formula  system  functional  remark  result
4H-carborundum  antisite carbon on the silicon sublattice complexed with oxygen at an interstitial site, 4H polytype, charge 0, C1 symmetry, local vibrational mode: the 6th highest of 6, in a phonon gap  DFT-r2SCAN  its lab check passed, but had no case like this  isotope shift of the harmonic wavenumber (¹³C in place of ¹²C at the defect's C) -2.4 cm-1
cubic diamond (carbon)  carbon self-interstitial complexed with hydrogen at an interstitial site, charge -1, Cs symmetry, local vibrational mode: the 6th highest of 7 found about its light atoms, an asymmetric C-C-C stretch  DFT-r2SCAN  -  isotope shift of the harmonic wavenumber (¹³C in place of ¹²C at the defect's C) -29.0 cm-1
c-elemental silicon  silicon self-interstitial, charge -1, C2v symmetry, local vibrational mode: the only one, mainly a stretch of Si-Si  DFT-r2SCAN  -  isotope shift of the harmonic wavenumber (³⁰Si in place of ²⁸Si at the defect's Si) -2.7 cm-1
monoclinic hafnium(IV) oxide  indium replacing hafnium complexed with sulfur replacing oxygen, charge +3, at a 4-fold site of O, C1 symmetry, local vibrational mode: the highest of 2, mainly a stretch of O-S  DFT-r2SCAN  its lab check passed, but had no case like this; may lie within the host's longitudinal optical band  isotope shift of the harmonic wavenumber (³⁴S in place of ³²S at the defect's S) -6.7 cm-1; isotope shift of the harmonic wavenumber (¹⁸O in place of ¹⁶O at an O 1.59 Å from the defect's S) -22.7 cm-1